DFT results

According to r2SCAN+rVV10, EtOH adsorbed on hydroxylated monoclinic ZrO2(-111), with 2.3 terminal OH, 2.3 bridging OH and 2.3 H2O per nm² (molecular adsorption, coverage 0.75 nm⁻²) has a minimum O-Zr distance between adsorbate O and surface Zr of 2.31 Å, a largest adsorption-induced change in C-O bond length of 0.013 Å and a largest adsorption-induced change in O-H bond length of 0.011 Å.